Calculations on an O atom (bonded to 3 In and 1 Zn at 2.06 to 2.19 Å) in melt-quenched amorphous InGaZnO4 (quench rate 270 K/ps) (melt-quench model no. 3, without defects) with r2SCAN (remark: such values missed their lab check; a learned potential made the glass) yield a quadrupole coupling C_Q of ¹⁷O of 3.30 MHz and a field-gradient asymmetry η of 0.19.
Calculations on an O atom (bonded to 1 In and 3 Zn; 3.58 Å from the defect) at interstitial H (charge +1; as a hydroxyl; nearest metals Zn at 2.4 Å, Zn at 2.4 Å, Zn at 2.4 Å, In at 2.5 Å and In at 2.7 Å) in amorphous In-Zn-O with In:Zn = 1:3 with r2SCAN (remark: such values missed their lab check; a learned potential made the glass; the sign means little, as η is near 1) yield a quadrupole coupling C_Q of ¹⁷O of -2.37 MHz and a field-gradient asymmetry η of 0.92.
With HSE06 on r²SCAN geometries, we obtain for an O atom (bonded to 2 In and 2 Zn; 3.02 Å from the defect) at an O vacancy (charge 0; the missing O was bonded to 3 In and 1 Zn; nearest metals Zn at 1.5 Å, In at 2.0 Å, In at 2.4 Å, In at 2.7 Å and In at 3.4 Å) in amorphous indium gallium zinc oxide with an atomic ratio of In:Ga:Zn = 3:1:2 (remark: such values missed their lab check; a learned potential made the glass; includes a lasting rearrangement of the glass) a quadrupole coupling C_Q of ¹⁷O of 5.04 MHz.
With r2SCAN, we obtain for an O atom (bonded to 3 Ga; 3.11 Å from the defect) at an O vacancy (charge +2; the missing O was bonded to 1 Ga and 2 Zn; nearest metals Ga at 1.9 Å, Zn at 2.9 Å, Ga at 2.9 Å, Zn at 3.0 Å and Zn at 3.1 Å) in amorphous Ga-Zn-O with Ga:Zn = 2:1 (remark: such values missed their lab check; a learned potential made the glass; the sign means little, as η is near 1) a quadrupole coupling C_Q of ¹⁷O of 4.44 MHz and a field-gradient asymmetry η of 0.90.